RbReO3 (space group Pm-3m) was studied in linear response in PBEsol, where its electron-phonon coupling constant λ equals 0.19.